r²SCAN predicts that a V_In^{0} center in InHf5 (P4/mmm) (24-atom cell) has an electronic density of states near the Fermi level (within about 0.4 eV) of 1.060 states/eV per atom.
rVV10 predicts that a 2D sheet of InSbTe3 (Pnma) (1 layer) has a VBM depth below vacuum of 4.98 eV.
rSCAN gives the Al3AsSb2 (10-10) surface (P63mc) (11.0 Å film) (remark: doubtful: it includes the strain energy of another functional's geometry) a surface energy of 0.55 J m⁻².
MACE-MPA-0 (machine-learned potential) gives ZrAg3NaS4 (P-43m) an E_form of -0.75 eV per atom.
r²SCAN predicts that the (11-20) surface of BeZn2SeTe2 (P3m1) (8.2 Å film) has a calculated direct gap Eg,dir of 2.501 eV.
optPBE-vdW predicts that a Se_As center in AsP3 (R3m) (1 in 16) (remark: doubtful: it includes the strain energy of another functional's geometry) has a substitutional energy of 0.81 eV.
PBEsol+DMFT predicts that the (10-10) surface of PdPtSb2 (P-3m1) (3.6 Å film) has a largest long-lived d-shell local moment in the paramagnetic state of 0.016 Bohr magnetons, a largest instantaneous d-shell magnetic moment of 0.700 Bohr magnetons and a quasi-particle mass in units of the bare band mass of 1.005.
GGA-PBEsol gives Ru4MoTi5 (P4/mmm) an electronic density of states near the Fermi level (within about 0.2 eV) of 0.532 states/eV per atom, a shear modulus (VRH average) of 97.76 GPa, an E_VRH of 255.8 GPa, an elastic stiffness coefficient c11 of 389.2 GPa, an elastic stiffness coefficient c12 of 152.9 GPa and an elastic stiffness coefficient c13 of 129.3 GPa.
HSE predicts that a V_Sn^{0} center (site 2 of 3) in Sn4PtIr3La2 (P-4m2) (30-atom cell) has an electronic density of states near the Fermi level (within about 0.4 eV) of 0.556 states/eV per atom.
GGA-PBEsol gives neutral antisite vanadium on the Ru sublattice (site 1 of 2) in Ru6WV (P-6m2) (24-atom cell) an electronic density of states near the Fermi level (within about 0.4 eV) of 1.054 states/eV per atom.
r2SCAN+SOC gives the AlCuW (0001) surface (P3112) (10.6 Å film) an electronic density of states near the Fermi level (within about 0.2 eV) of 0.642 states/eV per atom.
MS0 gives a Se_S center (next to 3 Cd and 3 Pb) in CdPb2S3 (P-3m1) (1 in 27) (remark: doubtful: it includes the strain energy of another functional's geometry) a substitutional energy of 0.05 eV.
r²SCAN gives Sr3SiN3 (R-3) (remark: doubtful: the gap is so narrow that the bands may be inverted) an electron band mass of 1.53 m_e.
GGA-PBEsol gives a slab cut parallel to the (110) plane of GaIr2W (about 10 Å thick, with Al for the outermost Ga) an average nearest-neighbour interatomic distance of 2.594 Å, a vertical distance between the top and bottom atoms of 8.535 Å and a nearest-neighbour distance from a substitution site to the rest of the slab of 2.630 Å.
DFT-LDA predicts that Ca6InO8 (Fm-3m) has an electronic density of states near the Fermi level (within about 0.4 eV) of 0.624 states/eV per atom.
HSE predicts that InGa3P2As2 (Pmm2) has a calculated widest DOS gap near the Fermi level EF of 1.615 eV and a calculated HOMO-LUMO gap of 1.615 eV.
DFT-LDA predicts that the ZnRu2Y3 (110) surface (P4/mmm) (4.8 Å film) has an electron work function of 2.72 eV.
DFT-LDA gives the (100) surface of CuIrS2 (C2/m) (11.7 Å film) a VBM depth below vacuum of 4.30 eV.
MACE-MPA-0 (machine-learned potential) gives PtRhMo (I4mm) (remark: without LO-TO splitting) a highest-frequency Γ mode without LO–TO splitting of 226 cm⁻¹.
MACE-MPA-0 (machine-learned potential) predicts that Ni3PtCo3 (P63/m) has an elastic stiffness coefficient c44 of 74.88 GPa, a polycrystalline Poisson's ratio ν (Hill average) of 0.314, an isotropic aggregate VP of 5.555 km s⁻¹, a transverse wave speed cT in a polycrystalline solid of 2.891 km s⁻¹ and a θD from the mean sound velocity of 423.7 K.
DFT-LDA predicts that the GaTlO2 (010) surface (Ima2) (4.0 Å film) has a calculated direct gap Eg,dir of 2.202 eV.
HSEsol predicts that the (101) surface of Zr4AuGe (P4/mcc) (8.4 Å film) has an electronic density of states near the Fermi level (within about 0.2 eV) of 0.666 states/eV per atom.
r²SCAN gives Bi3InS2SeTe3 (Imm2) a crystal density of 7.152 g/cc, an average nearest-neighbour interatomic distance of 2.900 Å, a lattice parameter a of 4.165 Å, a b of 6.089 Å, a c-axis length of 23.21 Å and a mean In–neighbor distance (6 nearest neighbors) of 2.934 Å.
MS1 gives an I_S center (site 1 of 6) in In2Na2SiS6 (Cc) (1 in 24) (remark: doubtful: it includes the strain energy of another functional's geometry) a substitutional energy of 1.55 eV.
PET-OMat-S+D3(BJ) (machine-learned potential) gives a Te_I center (next to 1 Li and 2 Sc) in ScLiI4 (C2/m) (1 in 24) a substitutional energy of 1.88 eV.
BEEF-vdW gives the TaB2 (100) surface (I41/amd) (4.8 Å film) an electronic density of states near the Fermi level (within about 0.2 eV) of 0.413 states/eV per atom.
GGA-PBEsol predicts that the AlNiPdHf (11-20) surface (P-6m2) (8.3 Å film) has an electronic density of states near the Fermi level (within about 0.2 eV) of 0.652 states/eV per atom.
HSE gives the RhTa (001) surface (P4/nmm) (6.0 Å film) (remark: doubtful: it includes the strain energy of another functional's geometry) a surface energy of 3.28 J m⁻².
PBEsol+D3(BJ) predicts that Al2ZnSeTe3 (P1) has a hole eff. mass (directional harmonic avg.) of 0.281 m_e.
HSE predicts that Ni2GeS4 (Fd-3m) has an electronic density of states near the Fermi level (within about 0.4 eV) of 0.566 states/eV per atom.
OFR2 gives Al2TiSr3O9 (P-3m1) (remark: doubtful: it includes the strain energy of another functional's geometry) an E_form of -2.93 eV per atom.
GW (G0W0 from PBEsol) gives Ga5Al2As7 (Imm2) a calculated widest DOS gap near the Fermi level EF of 1.671 eV and a calculated HOMO-LUMO gap of 1.671 eV.